DFT results

crystal & space group & case & method & remark & isotropic component of the tin-119 hyperfine tensor [MHz] & A$_{dip}$(¹¹⁹Sn) (A∥ = A$_{iso}$ + 2A_dip) [MHz] \\
\hline
rutile SnO2 & P42/mnm & N on O's site next to Zn on Sn's site, charge +2, spin 1/2, about C1 symmetry, nucleus: Sn with 6 O at 1.99 to 2.26 Å, 3.17 Å from the atom with the most spin & PBEsol on HSE06 geometries & the isotropic part lacks core polarization & -344 & -19.2 \\